Computed values

DFT (r2SCAN) predicts that Hf₈RhPd₃ (No. 123) has an average QTAIM atomic volume of Hf of 17.0 Å^3, an average QTAIM atomic volume of Rh of 22.1 Å^3 and an average QTAIM atomic volume of Pd of 22.3 Å^3. DFT (r2SCAN) gives PdCu₂Ga₂ (No. 12) a nearest-neighbour Cu–Ga distance of 2.57 Å and a nearest-neighbour Pd–Ga distance of 2.61 Å.